ZnSr$_{6}$Ba$_{23}$O$_{30}$ in No. 1; PBE0; mass density: 5.79 g/cc
calcium ferrite (CaFe$_{2}$O$_{4}$); r2SCAN+U; mass density: 4.80 g/cc; energy relative to competing phases: -8 meV atom⁻¹; vs experimental value: density = 4.68 g/cm³
V$_{2}$ScO$_{4}$ in No. 65; DFT-r2SCAN; mass density: 4.67 g/cc; cohesive energy: 6.32 eV per atom; density of states at the Fermi level: 0.477 per eV per atom
FeYSi in No. 129; DFT-r2SCAN; mass density: 5.20 g/cc; energy relative to competing phases: 53 meV atom⁻¹; density of states at the Fermi level: 0.34 per eV per atom
Cs$_{2}$In$_{2}$O$_{5}$ in No. 5; DFT-r2SCAN; mass density: 5.05 g/cc; cohesive energy: 3.67 eV per atom
Pb$_{2}$ZnHf$_{4}$ in No. 139; r2SCAN+rVV10; mass density: 11.93 g/cc; cohesive energy: 5.04 eV per atom; density of states at the Fermi level: 0.537 per eV per atom
Cr2O3 in Pbcn; DFT-r2SCAN; mass density: 5.40 g/cc; energy relative to competing phases: 54 meV atom⁻¹; cohesive energy: 5.48 eV per atom; vs experimental value: Cr2O3 (R-3c): cohesive energy = 5.5561 eV per atom (298 K); Cr2O3 (corundum, R-3c): density = 5.21 g/cm³
CsSe$_{4}$S$_{5}$ in No. 2; DFT-PBEsol; mass density: 3.75 g/cc